wurtzite BeO (P63mc), interstitial H, in the growth that favours it most; r2SCAN with HSE06 band edges; formation energy E<sub>f</sub> of the defect with charge 0 for a Fermi level at the top of the valence band: 4.90 eV; formation energy E<sub>f</sub> of the defect with charge -1 for a Fermi level at the top of the valence band: 9.82 eV
Ba2AsSe3Br (Pnma), Br on Se's site, site 8d at 0.21 0.0 0.42; r2SCAN+rVV10 with HSE06 band edges; unpaired electron count at charge +1: 0.00; unpaired electron count at charge 0: 1; unpaired electron count at charge -1: 0.00
LiGeSe2 (P-1), As on Se's site, site 2i at 0.29 0.78 0.4, in the growth that favours it most; r2SCAN with HSE06 band edges (remark: further charges may be stable); ΔH<sub>f</sub> (E<sub>F</sub> = E<sub>VBM</sub> + E<sub>g</sub>/2): 0.86 eV
V4MoFe (P4/mmm), (110) surface, ending in V4MoFe over V4MoFe; r²SCAN; surface energy σ: 2.62 J/m^2
Cu3PSe4 (Pmn21), neutral P vacancy, P-rich; r²SCAN; defect formation energy: 1.90 eV
Chevrel phase HoMo<sub>6</sub>Se<sub>8</sub>(01-12) surface, outermost layer Se, subsurface Se and Mo; r²SCAN; mean in-plane tensile surface stress: 1.0 N/m
SrMg<sub>2</sub>As<sub>2</sub>(10-12) surface (P-3m1), outermost layer As, subsurface Mg, from the bulk band edges; r2SCAN+rVV10; CBM depth below vacuum: 2.91 eV
9M-BaIrO<sub>3</sub>(2 0 -1) surface, outermost layer 2 O (out of IrO<sub>2</sub>), subsurface Ir and, on the other side, outermost layer Ir (out of IrO<sub>2</sub>), subsurface BaO; r²SCAN; mean specific surface energy: 0.99 J/m^2; mean direction-averaged surface stress (tensile positive): 0.5 N/m
GeSiSe<sub>3</sub> (C2/m), hydrogen interstitial; r2SCAN+rVV10 with HSE06 band edges; 0–0 transition energy for electron capture starting from charge state 0: 0.96 eV; Franck-Condon shift d<sub>FC</sub> for capture of an electron by a center of charge 0: 0.71 eV
4H-SrMnO<sub>3</sub>(10-12) surface (P6<sub>3</sub>/mmc), outermost layer a half layer of O, subsurface Mn; r2SCAN+U; surface energy σ: 1.32 J/m^2
CaMnSi<sub>2</sub>O<sub>6</sub>(1 1 -1) surface (C2/c), outermost layer CaO, subsurface Si; r2SCAN+U; vertical relaxation of surface oxygen (negative towards the centre of the slab): -0.06 angstrom; vertical relaxation of surface calcium (negative towards the centre of the slab): -0.33 angstrom
full-Heusler Ni<sub>2</sub>MnAl(1 1 1) surface, outermost layer a half layer of Mn, subsurface Ni; r²SCAN; vertical relaxation of surface manganese (negative towards the centre of the slab): -0.06 angstrom
CuAgZn<sub>2</sub>(1 0 2) surface (P4/mmm), outermost layer Zn, subsurface CuAg; r²SCAN; vacuum work function: 4.72 eV
Pb<sub>2</sub>(BO<sub>3</sub>)Br (P321); r2SCAN with HSE06 band edges; Fermi-level limit for hole doping measured upward from the top of the valence band: 0.68 eV
V<sub>3</sub>Ge<sub>0.75</sub>As<sub>0.25</sub> (Pm-3n), randomly substituted solid solution; r²SCAN; V/N: 13.2 Å3/atom
Cs2GeSe4 (C2/m), (001) surface, ending in Se over Cs; r2SCAN+rVV10; vertical relaxation of surface selenium (negative towards the centre of the slab): 0.03 angstrom
V0.733Ni0.267B (Cmcm), random alloy; r²SCAN; E<sub>f</sub>: -0.65 eV atom⁻¹
LaV<sub>3</sub>O<sub>9</sub>(0 1 0) surface (P2<sub>1</sub>/m), outermost layer O, subsurface V; r²SCAN; surface energy σ: 0.54 J/m^2
Ho<sub>2</sub>Si<sub>4</sub>CN<sub>6</sub> (P2<sub>1</sub>/c), hydrogen interstitial, Δμ at the growth limit of lowest defect ΔH<sub>f</sub>; r2SCAN with HSE06 band edges; ΔH<sub>f</sub> (E<sub>F</sub> = E<sub>VBM</sub> + E<sub>g</sub>/2): 1.34 eV
BaBiO<sub>3</sub>(2 1 0) surface (Pm-3m), outermost layer a half layer of BiO<sub>2</sub>, subsurface BaO; r²SCAN; surface energy σ: 0.58 J/m^2
ErPtIn(0001) surface (P-62m), outermost layer Er<sub>3</sub>Pt, subsurface Pt<sub>2</sub>In<sub>3</sub> and, on the other side, outermost layer Pt<sub>2</sub>In<sub>3</sub>, subsurface Er<sub>3</sub>Pt; r²SCAN; mean specific surface energy: 1.41 J/m^2; mean direction-averaged surface stress (tensile positive): 1.1 N/m
stannite Cu2CdSnSe4 (I-42m), Li on Cd's site, in the growth that favours it most; r2SCAN with HSE06 band edges; formation energy E<sub>f</sub> of the defect with charge 0 for a Fermi level at the top of the valence band: 0.61 eV; formation energy E<sub>f</sub> of the defect with charge -1 for a Fermi level at the top of the valence band: 0.65 eV
ScCo<sub>2</sub>CP(0 0 1) surface (Cmcm), outermost layer Co, subsurface C; r²SCAN; vacuum work function: 4.95 eV
B1 PbSe, nitrogen on the selenium site, Δμ at the growth limit of lowest defect ΔH<sub>f</sub>; r2SCAN+rVV10 with HSE06 band edges; ΔH<sub>f</sub> (E<sub>F</sub> = E<sub>VBM</sub> + E<sub>g</sub>/2): 2.82 eV